DFT results

| Formula | Space group | System | Functional | Work function [eV] |
|---|---|---|---|---|
| Ti2NbSn (111) surface | Fm-3m, cubic | - | DFT (PBEsol) | 4.17 |
| Ta4Nb2C5 (131) surface | C2/m, monoclinic | - | r2SCAN meta-GGA | 3.62 |
| UMn (111) surface | Fd-3m, cubic | - | r2SCAN meta-GGA | 4.15 |
| D019 Ti3Ga (10-10) surface | P63/mmc, hexagonal | - | DFT (PBEsol) | 4.11 |
| LiSrCu (101) surface | Pnma, orthorhombic | - | r2SCAN meta-GGA | 2.63 |
| ThIr2Ge2 | P4/nmm | (100) surface | r2SCAN meta-GGA | 4.17 |
| Ta3Nb7 | C2/m | (010) surface | r2SCAN meta-GGA | 4.65 |
| CaAuIn2 (021) surface | Cmcm, orthorhombic | - | r2SCAN meta-GGA | 3.55 |
| Pd2In3 (10-10) surface | P-3m1, trigonal | - | r²SCAN+rVV10 | 4.39 |
| HfNi4As2 (201) surface | P42/mnm, tetragonal | without spin polarization | r2SCAN meta-GGA | 4.54 |
| Cu7Al (110) surface | Fm-3m, cubic | - | r2SCAN meta-GGA | 4.46 |
| ThMg (110) surface | Pm-3m, cubic | - | r2SCAN meta-GGA | 3.60 |